Simulation summary

Calculations on Ru replacing Ga in GaAl7N8 (Cm) (atomically ordered alloy) with DFT-HSE06 yield a zero-phonon line for hole capture in charge state 0 of 2.76 eV, a reorganisation energy λ for hole capture by a centre of charge 0 of 0.72 eV, an average phonon energy for hole capture in charge state 0 of 83 meV, a lower limit of the Huang-Rhys parameter for hole capture at q = 0 of 8.6, a classical NMP hole-capture barrier (initial charge state 0) of 1.45 eV and a luminescence peak if a centre of charge 0 captures a hole radiatively of 2.04 eV.
Calculations on the asymmetric 52.2° Σ75 (3 -4 0)/(2 -11 10) grain boundary of CsCl-type NiAl with interstitial carbon (MLIP stability rank 35/108 (rank 1 most stable), solute coverage 0.81 atoms/nm²) with DFT-r2SCAN (remark: not checked against measurements; may depend on the cell's size) yield a segregation energy E_seg referenced to the lowest-energy site in bulk NiAl (negative = favorable) of -1.22 eV.